Simulation summary

Within DFT-HSE06, C16H18Br2N2NiO2S4 (P-1) is found to have a theoretical band gap of 2.94 eV.
MgSn(AsO4)2 (C2/m) was studied in DFT-HSE06, where its theoretical band gap equals 3.68 eV.